Computed values

Crystal  Space group  System  Method  Remark  Result
Al2Ga2GeSb2Te  C2  -  HISS+SOC  -  VRH shear modulus G 36.13 GPa; polycrystalline Young's modulus (Hill) 89.79 GPa; ω_max(Γ) of the simulation cell 367.8 cm-1; formation energy referenced to the I4̄2m phases of Ga₄GeSb₂Te and Al₄GeSb₂Te 1.920 meV per atom; isotropic Poisson ratio (VRH) 0.243; longitudinal sound velocity v_l (polycrystalline) 4.708 km/s
rhombohedral Ba₂AsPS₆  R3  at the lattice parameters of Ca₂AsPS₆  HSE06+D3(BJ)  -  calculated bandgap energy 2.37 eV
tetragonal Mg₂NbPd₃  P4/mmm  +2% isotropic strain within the (100) plane  optB86b-vdW  -  mean density of states in a window of roughly ±0.2 eV centred on E_F 0.449 states/eV per atom; average in-plane normal stress (+ tensile, − compressive) 4.458 GPa
triclinic CaMg₂Al₂Se₆  P1  -  r2SCAN  -  hole eff. mass (directional harmonic avg.) 1.521 m₀; ω_max(Γ) of the simulation cell 383.4 cm-1
orthorhombic Rh₂CdHg₃  Cmmm  uniaxial [010] strain of -3%  HSE06  -  atomic volume 17.8 Å^3/atom
rhombohedral FePtO₃  R3̄  -  vdW-DF2  not the ground state; doubtful: it includes the strain energy of another functional's geometry  formation energy per atom -0.95 eV per atom
monoclinic WNi₂Pd₂  Cm  -  rMS-RPBEl  -  calculated bandgap energy 0.00 eV
monoclinic ZnHgSe₂  Cm  uniaxial [001] strain of -1%  r2SCAN  -  softest optical mode frequency at q = 0 (negative if unstable) 16.95 cm-1